crystal & space group & theory & remark & enthalpy of formation [eV atom⁻¹] & experimental value \\
\hline
rhombohedral Nb2CSb & R-3m & hybrid DFT (HSE06) & doubtful: it includes the strain energy of another functional's geometry & -0.50 & - \\
LaSe2 & Immm & r2SCAN+D4 & doubtful: it includes the strain energy of another functional's geometry & -1.99 & - \\
orthorhombic Ca4MgTe3S2 & Imm2 & mBEEF & - & -1.80 & - \\
Ag3Cu7 & P4mm & hybrid DFT (HSE06) & doubtful: it includes the strain energy of another functional's geometry & 0.06 & - \\
BaGa5 & P6/mmm & MACE-MPA-0 (machine-learned potential) & - & -0.30 & - \\
SrCa5Ga4P8 & C2 & DFT (r2SCAN) & - & -1.02 & - \\
orthorhombic Sb4Se3Te3 & Immm & DFT (r2SCAN) & - & 0.02 & - \\
monoclinic Mg2Hg3Zn2Te7 & Cm & r2SCAN+D3(BJ)-ATM+SOC & - & -0.52 & - \\
tetragonal Ta2CuPtPd12 & I4/mmm & DFT (PBEsol) & - & -0.34 & - \\
monoclinic LaAlTa2O8 & Cm & AM05 & doubtful: it includes the strain energy of another functional's geometry & -2.94 & - \\
monoclinic InPd2SnBi & C2/m & hybrid DFT (HSE06) & - & -0.47 & - \\
monoclinic MgLu3Rh3ZnCu & Pm & DFT (PBEsol) & - & -0.60 & - \\
monoclinic Hf2Zr2N3 & C2/m & PET-MAD-S 1.6 (machine-learned potential) & - & -1.74 & - \\
BaGaF5 & C2/c & DFT (PBEsol) & - & -3.16 & - \\
Ta3Nb4 & I4/mmm & DFT (r2SCAN) & - & 0.00 & - \\
tetragonal Ti3Ru4Al & I4/mmm & r2SCAN+D3(BJ)-ATM & - & -0.87 & - \\
tetragonal Ba2Pb2HfZr3O12 & P-4m2 & hybrid DFT (HSE06) & - & -2.96 & - \\
tetragonal Fe2PtNi & I4/mmm & DFT (LDA) & doubtful: it includes the strain energy of another functional's geometry & -0.06 & - \\
tetragonal Rh3In & I4/mmm & DFT (r2SCAN) & - & -0.21 & - \\
La2W2O9 & P-1 & DFT (r2SCAN) & doubtful: it includes the strain energy of another functional's geometry & -3.05 & formation enthalpy -3707 kJ/mol, or -2.955 eV/atom \\
SrGeSe3 & C2/m & PET-MAD-S 1.6 (machine-learned potential) & - & -1.10 & - \\
orthorhombic Ba2Mn2CoNiP4 & C222 & DFT (LDA) & - & -0.96 & - \\
ZrTi7Au2Ag2 & I4mm & DFT (r2SCAN) & - & -0.22 & - \\
trigonal Bi5SbS4Te5 & P3m1 & r2SCAN+D3(BJ) & - & -0.31 & - \\
monoclinic Pb3Se2Te & P2/m & PET-OMAD-S (machine-learned potential) & - & -0.46 & - \\
Hf2N2O & C2/m & DFT (PBEsol) & - & -2.34 & - \\
orthorhombic Co2Ge (dicobalt germanide) & Pnma & DFT (r2SCAN) & doubtful & -0.01 & - \\
orthorhombic Ba6Au3Sb2As & Immm & optB88-vdW & - & -1.05 & - \\
monoclinic K2CaBr4 & C2/m & DFT (LDA) & - & -2.15 & - \\
hexagonal KScO2 & P63/mmc & DFT (PBEsol) & - & -2.84 & - \\
trigonal LiMnIrO6 & P312 & hybrid DFT (HSE06) & doubtful: it includes the strain energy of another functional's geometry & -0.91 & - \\
tetragonal LaCdGa2Al4 & P4/mmm & WC & doubtful: it includes the strain energy of another functional's geometry & -0.22 & - \\